compound, system, theory, remark, result
GaN(0001) surface with spectator H adatoms away from the reaction site, "reaction NH2* + H* → NH3(g) (recombinative desorption) at two neighbouring top atoms (Ga-NH2 and Ga-H), H coverage of 3/4 monolayer, surface supercell of 1.05 nm²", r²SCAN+rVV10, the surface rearranged as it relaxed, "R(N-H) in the transition-state geometry, new bond 1.42 Å; TS bond length of the Ga–H bond that is cleaved 1.82 Å; TS bond length of the Ga–N bond that is cleaved 1.94 Å; lower bound on the imaginary frequency of the transition state 1205 cm^-1"
"W (110), bare", "reaction BuNH2 → C4H10N* + H* (by N-H scission; BuNH2 = butylamine), 1.13 nm² periodic slab model", r²SCAN+rVV10, -, d_TS(N–H) of the bond cleaved in the reaction 1.44 Å; lower bound on the imaginary frequency of the transition state 1349 cm^-1
(0001) face of β-Si3N4 bearing 6.0 NH2 and 6.0 NH per 100 Å², "reaction N-SiH3* + N → N-SiH2* + NH (hydrogen abstraction by a radical; following N-H* + SiH3(NiPr2) → N-SiH3* + HNiPr2; the grafted Si is bonded to one NH of the surface), computational cell spanning 1.50 nm^2", r²SCAN+rVV10, -, saddle-point distance R(N···H) of the bond formed in the reaction 1.32 Å; TS bond length of the scissile Si-H bond 1.75 Å; lower bound on the imaginary frequency of the transition state 1278 cm^-1